DFT results

[r2SCAN+rVV10] CaAl₆(SO₄)₄(OH)₁₂ in R3̄m, #166: energy cost of exfoliation per unit area (ΔE_exf) = 52.3 meV/Å², E_exfol/atom = 43 meV atom⁻¹, E_exf (unrelaxed layer) = 79.0 meV/Å², depth of the monolayer valence band maximum below the vacuum level = 9.07 eV